sodium strontium arsenide NaSrAs in P-62m
functional: DFT (PBEsol)
calculated largest spacing between adjacent energy levels near the Fermi level: 0.871 eV
calculated energy of the lowest unoccupied state relative to the highest occupied state: 0.871 eV